DFT results

La3Ir2 (space group R-3), r2SCAN structure; PBEsol + Boltzmann transport with a constant mean free path (remark: the same calculation in r2SCAN missed its lab check; the structure isn't fully relaxed); initial slope dρ_H/dB of the ordinary Hall resistivity for B ∥ a at 295 K (negative if electron-like): -3.15 ×10⁻¹⁰ m³/C; low-field ordinary RH (295 K, H ∥ c): -11.7 ×10⁻¹⁰ m³/C; direction-averaged ordinary low-field Hall coefficient RH at 295 K (negative for electrons): -6.01 ×10⁻¹⁰ m³/C
α-cristobalite SiO₂(101) with 4.9 Q³ silanols/nm², O atom (in a molecule with no bond to the surface; bonded to H and C; donating an H bond to O) of intact adsorbed HCOOH, coverage 0.61 per nm²; HSE06 ΔSCF on r2SCAN+rVV10 geometries (remark: not checked against measurements); ΔEB(O 1s) referenced to gas-phase HCOOH (O bonded to H and C): -0.81 eV
Ti(0001) with a terrace Cl density of 5.1 per nm², etch step *TiCl3 + *Cl → TiCl4(g) (the Ti is an adatom, and takes Cl from the terrace), 1.19 nm² cell; rev-vdW-DF2//r2SCAN+rVV10 (remark: not checked against measurements; its electronic state is in doubt; r2SCAN+rVV10's magnetism here may be an artefact); activation energy: 0.49 eV; reverse barrier from the adsorbed products: 0.21 eV; highest overall barrier between any state and a later state, with the desorption step counted: 5.36 eV
Ir thermal ALD on Ir(111) with Ir(C₂H₄)₂(acac) as precursor, HI as first co-reactant and H₂ as second co-reactant, doses: 10 Pa for 2 s then 100 Pa for 10 s then 100 Pa for 10 s, with 5 s purges, acac: acetylacetonate; a mean-field microkinetic model on optB88-vdW//rev-vdW-DF2 (worse than guessing on published processes) (remark: this model missed its lab check; the model has no sink for the precursor's carbon, so any that stays limits growth; unlimited, CVD-like growth from an endless supply of gas, with solid C favoured); net growth per cycle (GPC) of Ir at 400 °C: 3.3 atoms/nm²
gaseous GaMe2(OAc), name: (acetato)dimethylgallium; PBE0-D3(BJ)//ωB97X-D3(BJ) (remark: not checked against measurements; the ion is at best metastable); adiabatic EA (anion rearranges during geometry optimization): -0.12 eV; vertical detachment energy of the isomerized anion: 1.75 eV
V_O near the a-HfO₂/a-InGaZn₄O₇ interface, 6.7 Å into the amorphous InGaZn4O7 from interface 1, at a site bonded to 2 Ga + 1 Zn; r2SCAN meta-GGA (remark: one site in one model; shallow levels aren't counted; a lower structure may be missing); only stable charge state within the gap of amorphous InGaZn₄O₇: 2 e
Se-substitutional Mo in freestanding ML 2H-WSe₂; rev-vdW-DF2 (remark: such values missed their lab check); charge-state transition level (+/0) referenced to the VBM: 0.21 eV; charge-state transition level (+/0) under the CBM: 1.38 eV; Fermi-level position of the +1/0 charge-state transition, with the vacuum level as zero: -5.10 eV; charge-state transition level (0/-) referenced to the VBM: 1.37 eV; charge-state transition level (0/-) under the CBM: 0.23 eV; Fermi-level position of the 0/-1 charge-state transition, with the vacuum level as zero: -3.94 eV
underdense amorphous InGaZnO₄ of density 4.75 g/cm³, Ga atom (neighbours O at 1.81, 1.82 and 1.91 Å; nearest metal In at 3.10 Å; 1.69 Å from the defect) with the most spin in its sphere at an O vacancy (charge +1; the missing O was bonded to 2 In and 1 Ga; nearest metals Ga at 1.7 Å, In at 2.0 Å, In at 2.3 Å, Ga at 3.3 Å and Zn at 3.8 Å); HSE06 on r2SCAN geometries (remark: not checked against measurements; a learned potential made the glass; this method's Ga and In couplings were 30 to 70% too small in two measured radicals; the isotropic part lacks core polarization; this form is never the stable one in HSE06); ⁶⁹Ga isotropic hyperfine coupling constant: 940 MHz; principal value of A(⁶⁹Ga) with the smallest magnitude: 895 MHz; ⁶⁹Ga hyperfine coupling Ayy (intermediate-magnitude principal value): 898 MHz; ⁶⁹Ga hyperfine principal value (largest in magnitude): 1026 MHz
reaction MoCl₅(gas) + 5/2 HCOOH(gas) ⟶ Mo(solid) + 5/2 CO₂(gas) + 5 HCl(gas); ωB97M(2) with measured sublimation enthalpies (remark: the same calculation in ωB97M-V missed its lab check); enthalpy of reaction at 298 K: -1.03 eV
cyclo[C(CH₂CH₂)CH(O)CHCHCHCH](ads) on Ru(101̄5); r2SCAN+rVV10//rev-vdW-DF2 (remark: the same calculation in rev-vdW-DF2 missed its lab check); formation energy relative to CH₄(g), H₂O(g) and H₂(g): 6.46 eV
ZnO, v_Zn-Li_Zn associate, in its lowest form at each charge; HSE06 hybrid DFT (remark: not checked against measurements); (-1/-2) charge transition level above the VBM at -1.5% hydrostatic volume change: 1.100 eV; (-1/-2) charge transition level above the VBM at +1.5% hydrostatic volume change: 1.129 eV; CTL (-1/-2) referenced to the valence band edge, -2% in-plane biaxial strain on (001): 1.101 eV; CTL (-1/-2) referenced to the valence band edge, +2% in-plane biaxial strain on (001): 1.123 eV; CTL (-1/-2) from the valence band edge at -1% strain, [100] uniaxial loading, most favourable orientation: 1.091 eV; CTL (-1/-2) from the valence band edge at +1% strain, [100] uniaxial loading, most favourable orientation: 1.097 eV
Si(001)-(2×1) slab with the remaining surface sites passivated by hydrogen, band of the bend of H bonded to two Si (mixed with the bend of SiH bonded to two Si; the higher in wavenumber of 2 such; one mode per cell) at the reacting site after the step Cl* + H* → HCl(g) (with both atoms from the first of two neighbouring top atoms that aren't dimerised (SiH-Cl and SiH-H); each site atom also has an outer H), 2.4 nm² cell; r2SCAN+rVV10 (remark: the product may have lower forms); fraction of the band's vibrational character from the assigned motion: 64 %
amorphous HfO₂ with 6.7×10¹⁴ OH/cm², imidazole adsorbed, 1.19 nm² cell; transition-state theory on ωB97M-V//r2SCAN+rVV10 (remark: not checked against measurements; one patch of a glass that a learned potential made); molecular desorption activation energy from the local Arrhenius slope at 250 °C: 1.51 eV; log10 of the rate constant for non-dissociative desorption in s⁻¹ at 150 °C: -0.3; log10 of the rate constant for non-dissociative desorption in s⁻¹ at 250 °C: 3.1; log10 of the rate constant for non-dissociative desorption in s⁻¹ at 350 °C: 5.4; log10 of the rate constant for non-dissociative desorption in s⁻¹ at 450 °C: 7.1
SiH₃N(CH₃)₂ adsorbate on Si-terminated RhSi(011) with the MnP structure (lattice axes b < a < c); r2SCAN+rVV10//rev-vdW-DF2 (remark: the same calculation in rev-vdW-DF2 missed its lab check; some starts fell apart, so it may be short-lived); E_ads (negative if bound): -1.98 eV; formation energy relative to CH₄(g), NH₃(g), SiH₄(g) and H₂(g): -0.13 eV
W (space group Im3̄m), interstitial oxygen atom at the 1/2⟨111⟩ edge dislocation, Burgers vector 1/2⟨111⟩, line along ⟨112⟩, glide plane (110), one defect per 7.7 Å of line; RPBE on PBEsol geometries (remark: the same calculation in r2SCAN missed its lab check); binding energy to the dislocation (positive = attractive): 2.74 eV
first transition state in the aqueous cleavage of the Si-O bond of Si(CH(CH3)2)(OH)2-OSiH3 (a cluster model of a low-k film or a silane's monolayer) by HF, 3 further explicit waters, etchant at 1 mol/L, associative path; at this point: Si-F forms and H transfer; ωB97M-V/SMD//B3LYP-D4; Wiberg bond order between the central Si and the leaving O: 0.61; intrinsic atomic orbital (IAO) charge on the Si center: 1.79 e; partial charge on the leaving oxygen from intrinsic atomic orbital analysis: -1.04 e; Wiberg bond index (WBI) for the incipient Si–F bond: 0.24